1. ScAg₂InO₄ (112̄0) surface (space group P3̄m1), 8.1 Å thick layer: PBEsol CBM depth below vacuum 4.09 eV
2. CaInBr₃, film with its surfaces parallel to the (010) planes, about 14 Å thick, with lithium in place of the outermost indium: PBEsol CBM depth below vacuum 2.85 eV
3. Sn₃TeSe₈ (space group R3̄m), atomically thin sheet, 1L nanosheet: r2SCAN+D3(BJ) CBM depth below vacuum 5.17 eV
4. RbNbAsO₅Cl (100) surface (space group P4/nmm), 10.0 Å thick layer: HSE06 CBM depth below vacuum 3.54 eV
5. NaYTl₂Cl₆ (112̄0) surface (space group R3̄), 15.0 Å thick layer: SOGGA CBM depth below vacuum 3.14 eV
6. KPF6 (space group R-3), (11-20) surface, 7.3 Å film: r2SCAN+D3(BJ)-ATM CBM depth below vacuum 1.10 eV
7. FrGaSSe (100) surface (space group P1̄), 11.1 Å thick layer: HLE16 CBM depth below vacuum 2.99 eV
8. niobium oxide dibromide (space group C2), atomically thin sheet, 2L: rVV10 CBM depth below vacuum 5.01 eV